## diamond cubic Si (Fd-3m), Zn on Si's site next to interstitial Fe, charge -1, spin 3/2, about C3v symmetry, nucleus: Si with 4 Si at 2.35 to 2.39 Å and 1 Fe at 2.80 Å, 2.8 Å from the atom with the most spin, mean of 3 alike
r2SCAN on HSE06 geometries results
Voronoi atomic spin population ρ: -0.025 electrons

## InGaZnO4 quenched into the amorphous state at 270 K ps⁻¹, O atom (neighbours Ga at 1.89 Å (which has 5 O), Ga at 1.92 Å (4 O), Zn at 1.93 Å (4 O); 3.53 Å from the defect) at interstitial H (charge -1; as H on metal; nearest metals Ga at 1.7 Å, Zn at 1.8 Å, Zn at 2.6 Å, In at 3.0 Å and Ga at 3.1 Å)
r²SCAN results
remark: not checked against measurements; a learned potential made the glass; usually not the lowest form at this charge; without the cell's charged background, about 0.2 eV higher per unit of positive charge; with the core hole its sign may differ
O 1s binding energy shift in the initial-state approximation, relative to the O mean in the pristine film: -0.28 eV
initial-state O 1s core-level binding energy shift relative to the same atom in the defect-free structure: -0.48 eV

## O-terminated TiN(111) with 1 ML O on the sites of the next N layer and H on 1/3 of the O atoms, reaction O-H* + MoCl5 → O-MoCl4* + HCl at a full inhibitor layer of trimethoxy(propyl)silane (bound by Si(nPr)(OMe)3 + H* → SiC5H13O2* + CH4O; 1.8 per nm²), 1.62 nm² surface unit cell
rev-vdW-DF2//r2SCAN+rVV10 results
remark: not checked against measurements
energy of the adsorbed products relative to the separated reactants: -0.60 eV
overall energy change of reaction from isolated reactants to isolated products: -0.23 eV

## amorphous SiO2 with 4.1 OH groups/nm², surface Si atom (bonded to 3 O, and to Si of the adsorbate; 3.4 Å below the adsorbate-free surface's top heavy atom) beside reacted SiH2 (inserted into a surface Si-O bond), θ = 0.69 nm⁻²
r2SCAN ΔSCF on r2SCAN+rVV10 geometries results
remark: its lab check passed, but had no case like this; one small patch, and a learned potential made the glass; the surface is metastable, as it has a lower form; other products may be lower
Si 2p3/2 XPS binding energy referred to the vacuum level of the surface before adsorption and calibrated to a single measured peak: 108.03 eV
Si 2p3/2 core-level shift with respect to the substrate line: -0.83 eV
initial-state contribution to the Si 2p3/2 core-level shift relative to the substrate peak: -0.45 eV
final-state term of ΔEB(Si 2p3/2) relative to the substrate peak: -0.38 eV